Calculated properties

Crystal, Symmetry, System, Method, Result
Y3Te2S, C2/m, -, r2SCAN+rVV10, formation energy -1.79 eV per atom
Cu2GaBS4, I-4, -, DFT-HSE06, formation energy -0.59 eV per atom
ilmenite-type NiMnO3, R-3, "neutral Ni vacancy, Ni-rich", DFT-r2SCAN, formation energy 4.11 eV
As2 Ge1 In4 Te1, I-42m, -, r2SCAN+rVV10, density 5.59 g/cm³; energy above competing phases 12 meV/atom; cohesive energy 3.18 eV/atom